Simulation summary

NaLuO2 in Fd-3m
functional: DFT-r2SCAN
hydrogenic donor ionization energy ED: 50.94 meV
donor Bohr radius: 10.3 Å
static dielectric constant for point-charge screening: 13.7

BaMgPt in Pnma, (001) surface
functional: DFT-r2SCAN
specific surface energy: 0.61 J/m2

KYO2 in R-3m
functional: DFT-r2SCAN
mass density: 4.15 g/cm3
decomposition energy ΔEd (compound minus competing phases): -142 meV/atom
cohesive energy (E_coh): 5.67 eV per atom

BaPt₂(111) surface in Fd3̄m, alternate slab termination
functional: DFT-r2SCAN
specific surface energy: 0.96 J/m2

Zr₃AlC₂ MAX phase in P6₃/mmc
functional: DFT-r2SCAN
E_f: -0.85 eV per atom

RbMgInF₆ in F4̄3m
functional: DFT-r2SCAN
self-trapping energy of the hole polaron: 1.40 eV
STH level depth: 3.31 eV

NaC₆ in R3̄m
functional: r2SCAN+rVV10
cell volume per atom: 10.2 Å³/atom

FrGaF₄ in P4/nmm
functional: NEVPT2
E(⁴T_2) of Cr³⁺: 1.71 eV
Cr³⁺ ⁴T1(F) band energy: 2.87 eV

CaAcPtGe in Amm2, (013) surface
functional: DFT-r2SCAN
specific surface energy: 0.93 J/m2

NaScGaF7 in C2
functional: DFT-r2SCAN
E_f: -3.47 eV per atom

H-Si(O)-O-Si-NH₂ surface dimer
functional: Quantum ESPRESSO (PBE, equivalent core)
O 1s BE shift: -0.43 eV
Si 2p binding energy shift of the left atom: 1.68 eV

Li₂Cr₃VO₈ in R3̄m
functional: r2SCAN+U
cell volume per atom: 10.0 Å³/atom

Si_(1−x)Ge_x (x = 18%) doped with 10^19.35 cm⁻³ Ga and grown at 800 °C
functional: HSE (25% exact exchange in Si, 33% in Ge) defect energies with mass action
decimal logarithm of the hole number density per cubic centimetre: 19.35
log₁₀ solid solubility (cm⁻³): 19.58
dopant supersaturation: -0.100 eV

LuYTi₄Si₂ in Amm2
functional: DFT-r2SCAN
mass density: 5.47 g/cm3
decomposition energy ΔEd (compound minus competing phases): 23 meV/atom
cohesive energy (E_coh): 5.09 eV per atom
density of states at the Fermi energy: 0.69 per eV per atom

TlYS₂ in P6₃/mmc
functional: DFT-HSE06
calculated bandgap: 2.05 eV

Sn₈IF₃₁ in P4mm
functional: DFT-HSE06
calculated electronic band gap Eg with SOC included: 2.05 eV